Sb3 on S-deficient monolayer MoS2 (freestanding, one S vacancy per 16 top S sites) (lowest-energy geometry found, no chemical reaction with the support) was studied in r²SCAN+rVV10 (remark: this method missed its lab check; each separated part has a vacancy of its own), where its energy released per atom when isolated adatoms aggregate into the cluster (positive if exothermic) equals -0.81 eV and its adatom detachment energy (one atom, final state an isolated adatom) equals -0.76 eV.
Within TASK on r²SCAN geometries, C2/m β-Ga2O3 with 2.5% Hf substitution on the Ga sublattice (9.5×10²⁰ dopants/cm³) (neutral dopant in a periodic supercell, site coordinated by 6 O, undoped r2SCAN lattice parameters, without SOC) (remark: the same calculation in HSE06 missed its lab check) is found to have a calculated ΔEg on doping (host-like band edges) of 0.044 eV.
Within HSE06 (relaxed in HSE06), a-InGaZnO (In:Ga:Zn = 5:1:3) with one O atom replaced by Cl (parent site O, CN = 4: Ga 1.88 Å, In 2.16 Å, In 2.18 Å, In 2.23 Å, Fermi level: CBM, references: ½Cl2, ½O2) (remark: a learned potential made the glass; not checked against measurements; one site in one model) is found to have a formation energy in charge state +1 of 2.72 eV and a formation energy in charge state -1 of 4.49 eV.
Within DFT-HSE06, a copper dopant on a silicon site in low quartz (silicon(IV) oxide) (defect charge 0, electron spin 3/2, point symmetry ~C2) is found to have a sum of Cu atomic spin populations of 1.17 electrons, a sum of O atomic spin populations of 1.81 electrons and a sum of Si atomic spin populations of 0.02 electrons.
Within r²SCAN+rVV10, vacancy-compensated Al-doped HfO2 (monoclinic, P21/c) with 6.25% Al on cation sites and 1.56% vacancies on O sites (epitaxial constraint: polar phase (111), biaxial strain -2%, orientation of lowest energy for this phase, 1 SQS, Hf30Al2O63) (remark: the monoclinic phase is strongly distorted) is found to have a crystal volume per cation-sublattice site of 33.80 Å^3 and an average biaxial film stress σf (compressive negative) of -3.1 GPa.
Within DFT-r2SCAN, Al (space group Fm-3m) (in tension along [100], other stresses relaxed) is found to have a transverse strain along [010] at 15% tensile strain of -3.0 % and a transverse strain along [010] at 17.5% tensile strain of -3.3 %.
An O atom (bonded to 4 In at 2.06 to 2.54 Å) in In-Ga-O in the amorphous phase (In:Ga at. ratio 3:1) (non-defective cell, melt-quench realization 3) was studied in HSE06 on r²SCAN geometries (remark: such values missed their lab check; a learned potential made the glass), where its C_Q(¹⁷O) equals 2.09 MHz.
heavily doped SiGe (F-43m) with 3.7% substitution of Si by Al ([Al] = 8.7×10²⁰ cm⁻³) (ordered alloy, periodic dopants in charge state q = 0, undoped lattice parameters from r2SCAN, w/o SOC) was studied in LAK on r²SCAN geometries (remark: not checked against measurements), where its folding-corrected band slope dE/dk at the Fermi surface relative to the undoped band's equals 0.98, its spectral weight of the band crossing EF after unfolding equals 90 %, its site-projected band weight on Al (Fermi surface) equals 3.8 % and its contribution of the replaced host atom to the band at the Fermi surface before doping equals 1.5 %.